Compound	Space group	System	Functional	Remark	Result
(0001) face of wurtzite-structure ZnO after hydroxylation, carrying 5.6 OH bridges per nm²	-	surface O atom (bonded to 2 H and Zn; donating 2 H bonds to O; 0.6 Å above the adsorbate-free surface's top heavy atom) beside intact adsorbed MoO2Cl2, coverage 0.92 per nm²	r²SCAN ΔSCF on r²SCAN+rVV10 geometries	its lab check passed, but had no case like this; the slab has an unscreened polarization field; partly dissociated, with a bond stretched by over 18%; a bond of the surface opens	final-state (screening) contribution to the O 1s binding energy shift from the substrate line 1.81 eV
alpha-quartz SiO2	P3221	Al on Si's site next to a vacancy of O, charge +1, atom: O with 1 Si at 1.61 Å and 1 Al at 1.68 Å, 1.7 Å from the defect	r²SCAN ΔSCF	such values missed their lab check	final-state relaxation contribution to the O 1s BE shift from the perfect-lattice value -0.09 eV